First-principles data

diamond-cubic germanium [Fd-3m, No. 227], (001) surface plane, 4.3 Å film with H-terminated surfaces / DFT-r2SCAN / ionization potential (IP) 5.62 eV